* interstitial H near the interface of HfO2/SiO2 on Si(001), 0.5 Å on the a-SiO2 side of interface 4, the lower (001) face of Si, +1 state bonded to 1 O, -1 state bonded to 1 Si: HISS (remark: one site in one model; its depth differs with its charge; the same calculation in HSE06 missed its lab check) (+1/-1) charge transition level above the Si VBM 0.68 eV
* O vacancy near the interface in ZrO2/SiO2/Si(001), 0.4 Å on the a-SiO2 side of interface 3, the second one between SiO2 and ZrO2, at a site bonded to 1 Si + 2 Zr: r2SCAN (remark: one site in one model; one charge is only metastable; the same calculation in HSE06 missed its lab check) (+2/0) charge transition level above the Si VBM -0.38 eV
* interstitial H near the interface of nitrided SiO2 on Si(110), 9.4 Å into Si from interface 1, 2 Si bonds at q = +1, 1 Si bonds at q = -1: r2SCAN (remark: one site in one model; a metastable level in HSE06; its depth differs with its charge; the same calculation in HSE06 missed its lab check) (0/-1) charge transition level above the Si VBM 0.55 eV
* interstitial H near the interface of Al2O3 on Si(001), 0.8 Å into the Si from interface 1, the upper (001) face of Si against Al2O3, bonded to 1 O at charge +1, bonded to 1 Si at charge -1: HISS (remark: one site in one model; one charge is only metastable; its depth differs with its charge; the same calculation in HSE06 missed its lab check) (+1/0) charge transition level above the Si VBM 1.96 eV
* N-vacancy defect near the interface between Si3N4 and Si(111), 4.5 Å deep in the a-Si3N4 layer measured from interface 1, bonded to 3 Si: r2SCAN (remark: one site in one model; one charge is only metastable; the same calculation in HSE06 missed its lab check) (+1/-1) charge transition level above the Si VBM -0.22 eV, (0/-1) charge transition level above the Si VBM -0.68 eV